Computed values

We ran transition-state theory on HSE06-D3(BJ)//r²SCAN+rVV10 on the reaction Ru(EtCp)2 → C14H17Ru* + H* (by C-H scission; Ru(EtCp)2 = bis(ethylcyclopentadienyl)ruthenium) at a full inhibitor layer of bis(dimethylamino)dimethylsilane (bound by SiMe2(NMe2)2 + H* → SiC4H12N* + C2H7N; 2.0 per nm²), less one molecule per cell, on amorphous MoO3 with 4.1 OH per nm² (a model of molybdenum's native oxide) (1.46 nm² cell, gas at 10 Pa) (remark: not checked against measurements; from a constrained structure, not a true saddle; one patch of a glass that a learned potential made; with estimated vibrations) and found that its log10(k_rev/s⁻¹) at 250 °C is 3.2.
We ran transition-state theory on rev-vdW-DF2//r²SCAN+rVV10 on the reaction C7H18NO2Si* → C3H8N* + C4H10O2Si* at a full inhibitor layer of (3-aminopropyl)triethoxysilane (bound by APTES → SiC7H18NO2* + C2H5O*; 1.3 per nm²) on clean tungsten (110) surface (A = 1.48 nm² per cell) (remark: r2SCAN+rVV10 missed its lab check on layers' densities and losses; the products may lie far above their lowest places; with estimated vibrations) and found that its log10(k_rev/s⁻¹) at 250 °C is 6.9.
We ran optB88-vdW//r²SCAN+rVV10 on the reaction [C2H3O2]* + MoCp2H2 → H* + [C2H3O2]MoH(C5H5)2 (MoCp2H2 = bis(cyclopentadienyl)dihydridomolybdenum) at a full inhibitor layer of acetic acid (bound by AcOH + NH2* → C2H3O2* + NH3; 4.3 per nm²), less one molecule per cell, on amorphous Si3N4 with surface densities of 4.3 NH2 and 4.3 NH per nm² (A = 1.16 nm² per cell) (remark: not checked against measurements; its edge-sharing tetrahedra may be unusually reactive; one patch of a glass that a learned potential made; the slab has a lower form) and found that its reaction energy from the separated reactants to the adsorbed products is 0.15 eV and its reaction energy between isolated reactants and isolated products is 1.38 eV.
We ran transition-state theory on optB88-vdW//r²SCAN+rVV10 on the reaction TiI4 → TiI3* + I* at a full inhibitor layer of aniline (bound by aniline → C6H6N* + ½ H2; 5.4 per nm²), less one molecule per cell, on clean copper (111) surface (1.48 nm² slab cell, gas phase at 10 Pa) (remark: not checked against measurements; the product can fall back, so it assumes a further step that takes 1 s; with estimated vibrations) and found that its log10 of the net rate per site in s⁻¹ at 250 °C, ignoring competing reactions is -9.6, its log10 of the net rate per site in s⁻¹ at 400 °C, ignoring competing reactions is -10.3 and its log10 of the net rate per site in s⁻¹ at 550 °C, ignoring competing reactions is -10.8.
When the reaction O-H* + Zr(NMe2)4 → O-Zr(NMe2)3* + HNMe2 (Zr(NMe2)4 = tetrakis(dimethylamido)zirconium) at a full inhibitor layer of aniline (bound by aniline + OH* → C6H6N* + H2O; 2.3 per nm²), less one molecule per cell, on hydroxylated monoclinic ZrO2(-111) with 4.5 bridging OH nm⁻² (1.33 nm² slab cell, gas phase at 10 Pa) is calculated with transition-state theory on HSE06-D3(BJ)//r²SCAN+rVV10 (remark: not checked against measurements; other bonds change too; with estimated vibrations), the Arrhenius parameter Ea for the rate constant from the adsorbed state at 250 °C is 0.02 eV, the lg(k/s⁻¹) for the reaction starting from the adsorbed state, 250 °C is 12.9, the log10(k_rev/s⁻¹) at 250 °C is 12.3 and the log10 of the fraction of impinging molecules that react at 250 °C is 0.0.
When the reaction [C2H5S]* + Ru(tmm)(CO)3 → [C2H5S]Ru(tmm)(CO)2* + CO (Ru(tmm)(CO)3 = tricarbonyl(trimethylenemethane)ruthenium) at a full inhibitor layer of diethyl disulfide (bound by Et2S2 → 2 C2H5S*; 2.8 per nm²) on bare (100) face of TiN (1.78 nm² slab cell, gas phase at 10 Pa) is calculated with transition-state theory on rev-vdW-DF2//r²SCAN+rVV10 (remark: not checked against measurements; a higher saddle may lie on the way; from a constrained structure, not a true saddle; its electronic state is in doubt; with estimated vibrations), the Arrhenius parameter Ea for the rate constant from the adsorbed state at 250 °C is 2.63 eV and the lg(k/s⁻¹) for the reaction starting from the adsorbed state, 250 °C is -14.0.
When the reaction Hf(NMe2)4 → HfC8H24N4(H)* (in which the surface's O-H bond parts, with what it took from the surface in brackets; Hf(NMe2)4 = tetrakis(dimethylamido)hafnium) at a full inhibitor layer of butyl(dimethylamino)dimethylsilane (bound by SiMe2(nBu)(NMe2) + H* → SiC6H15* + C2H7N; 2.5 per nm²) on amorphous HfO2 film surface with an areal OH density of 6.7/nm² (A = 1.19 nm² per cell) is calculated with ωB97M-V//r²SCAN+rVV10 (remark: not checked against measurements; one patch of a glass that a learned potential made), the transition-state energy referenced to the reactants at infinite separation is 0.50 eV and the Ea from the adsorbed state is 1.35 eV.
When the reaction [C6H6N]* + MoCl5 → Cl* + [C6H6N]MoCl4* at a full inhibitor layer of aniline (bound by aniline → C6H6N* + ½ H2; 4.0 per nm²) on (0001) face of ruthenium with atomic oxygen adsorbed in one of every four hcp hollows (2×2 periodicity) (A = 1.76 nm² per cell) is calculated with r²SCAN+rVV10 (remark: not checked against measurements; an unconfirmed saddle; the adsorbed precursor is ionized, so this holds only at about one per cell), the Ea from the adsorbed state is 2.26 eV.